At the HSEsol level, an In3PAsSb(0 1 0) slab [Imm2] (8.9 Å film) shows an ionization potential of 5.14 eV.